- LuScIn$_{2}$N$_{4}$ [P2/m, no. 10]: hybrid DFT (HSE06) calculated E$_{g}$ 2.8 eV